| formula | system | theory | remark | result |
|---|---|---|---|---|
| interstitial C at the asymmetric 40.5° grain boundary (5 -14 3)/(-5 -13 6) (Σ23) in bcc Mo | site ranked 52 of 82 from the most stable by a learned potential, 0.66 solute atoms per nm² | LAK + Landauer transport | the same calculation in r2SCAN missed its lab check on pure metals' clean boundaries | RA_doped − RA_clean 0.055 fΩ m²; Sharvin-corrected specific resistance 1.03 fΩ m²; mean electron reflectivity seen from the (5 -14 3) grain 55.1 %; mean electron reflectivity seen from the (-5 -13 6) grain 54.3 %; areal Landauer conductance 0.5311 ×10¹⁵ S/m² |
| bare Ru(0001) | reaction iPrOH → C3H7O* + H* (by C-H scission; iPrOH = isopropanol), 1.01 nm² cell, gas at 10 Pa | transition-state theory on r²SCAN+rVV10 | this method missed its lab check on sticking probabilities | Arrhenius activation energy Ea with the adsorbed state as initial state, T = 250 °C 0.47 eV; log₁₀ of the Arrhenius prefactor for the surface reaction starting from the adsorbed state, in s⁻¹, at 250 °C 12.1; log10 of the first-order rate constant for reaction of the adsorbed species, in s⁻¹, at 250 °C 7.6; log10(k_−1/s⁻¹) for the reverse step at 250 °C 4.4; log10 of the reaction probability at 250 °C -0.1 |
| wurtzite Al0.75Sc0.25N with 2.08% In on the cation sublattice | stress-free, one quasi-random Al35Sc12InN48 cell, uniform polarization reversal through the layered hexagonal structure | HSE06 on r²SCAN+rVV10 geometries | not checked against measurements | energy barrier for polarization reversal 127.0 meV per formula unit |
| gas-phase RhH(CO) fragmentation yielding RhH and CO | - | PBE0-D3(BJ)//ωB97X-D3(BJ) | not checked against measurements | 0 K bond dissociation energy 2.09 eV |
| β-Si3N4(10-10) after exchange of 6.0 N/nm² for F at a F:N ratio of 3:1, starting from the bare surface | 1.32 nm² cell | HSE06//r²SCAN+rVV10 | a rebuilt layer, which a real surface needn't reach | HOMO level of the slab's upper half relative to vacuum -8.75 eV; lowest unoccupied state in the upper half of the slab, referenced to the vacuum level -2.77 eV |
| amorphous ternary oxide containing gallium and zinc in a mole ratio of 5 to 1 | metal with the most spin at an O vacancy holding one H (charge 0; with one electron trapped on metals) | DFT (r2SCAN) | not checked against measurements; a learned potential made the glass; this method's Ga and In couplings were 30 to 70% too small in two measured radicals; the isotropic part lacks core polarization; such forms are almost never the stable ones; some sites may ionize in a larger cell; some sites aren't minima in HSE06 | isotropic ⁶⁹Ga hyperfine coupling (mean over 21 sites where that is Ga) 2226 MHz; isotropic ⁶⁹Ga hyperfine coupling (lowest of 21 sites where that is Ga) 959 MHz; isotropic ⁶⁹Ga hyperfine coupling (highest of 21 sites where that is Ga) 4788 MHz; scatter (1σ) of the isotropic ⁶⁹Ga hyperfine coupling (over 21 sites where that is Ga) 1128 MHz; isotropic ⁶⁹Ga hyperfine coupling (mean over the 13 sites where it's bonded to 3 O) 2181 MHz; isotropic ⁶⁹Ga hyperfine coupling (mean over the 4 sites where it's bonded to 3 O and 1 H) 2166 MHz |
| amorphous oxide with a metal composition of In:Ga:Zn = 1:1:4 | O atom (bonded to 4 Zn; 3.05 Å from the defect) at an O vacancy holding one H (charge +1; as H on metal; the missing O was bonded to 1 Ga and 2 Zn; nearest metals Zn at 1.9 Å, Ga at 1.9 Å, Zn at 2.3 Å, Zn at 3.5 Å and In at 3.6 Å) | LAK on r²SCAN geometries | such values missed their lab check; a learned potential made the glass | ¹⁷O C_Q 1.27 MHz |
| fourth transition state in the aqueous cleavage of the Si-Si bond of SiF3-Si(SiH3)3 (a cluster model of silicon) by OH⁻ | 3 further explicit waters, etchant at 1 mol/L, associative path; at this point: H transfer | B3LYP-D4/C-PCM | - | Si(central)–Si(leaving) bond length 4.566 Å; modulus of the imaginary frequency ωi 870 cm^-1 |